Simulation summary

Task: estimate the PBEsol result for γ′-Ni3Al (Pm-3m) (+1% biaxial strain in the (001) plane).
Answer: mean atomic volume 11.0 Å³ per atom

Task: estimate the MACE-MPA-0+D3(BJ) (machine-learned potential) result for MgGeO2 (I4mm).
Answer: mean atomic volume 15.7 Å³ per atom

Q: What does HSE06 give for AgScSeS (R3m) (on the lattice of AgInSeS)?
A: The calculated lowest direct bandgap is 2.780 eV.

Task: estimate the PET-MAD-S 1.6 (machine-learned potential) result for Ba₂GaTaO₆ (No. 225) (remark: without LO-TO splitting).
Answer: ω_max(Γ) 783 cm^-1

Q: What does HISS give for K₂Li₂HfS₄ (No. 12)?
A: The lowest zone-center optical phonon frequency (negative if imaginary) is 75.73 cm^-1.

Q: What does LDA give for Ca₂Co₃PdGe₂P₂ (No. 5)?
A: The net magnetic moment μ is 0.15 μ_B/atom.

Q: What does AM05 give for PbTaO₃ (No. 221)?
A: The mean density of states in a window of roughly ±0.4 eV centred on E_F is 0.390 states/eV per atom.

Q: What does GW (G₀W₀@HSE06) give for ScGaAl2N4 (Cm)?
A: The calculated energy gap is 5.01 eV.

Task: estimate the PBEsol result for Ta₆V₂Pt (No. 71).
Answer: calculated energy gap 0.00 eV

Q: What does PBEsol give for Al₆Si₅ (No. 167) (at a pressure of 5 GPa)?
A: The hole effective mass (harmonic mean over directions) is 0.339 m_0.

Task: estimate the HSE06 result for CaYLi₂Ga₂ (No. 164).
Answer: mean atomic volume 22.7 Å³ per atom

Q: What does EV93 give for Pb₃In₄O₉ (No. 155) (lattice parameters set to Ba₃In₄O₉ values)?
A: The hole effective mass (harmonic mean over directions) is 1.845 m_0.